Formula  Symmetry  System  Method  Remark  Result
As$_{2}$STe$_{2}$  #8  (010) slab, 3.9 Å thick  DFT (PBEsol)  -  electron affinity 4.15 eV
Sn2MgCdO4  -  sheet  DFT (PBE)  doubtful  ionization energy 5.32 eV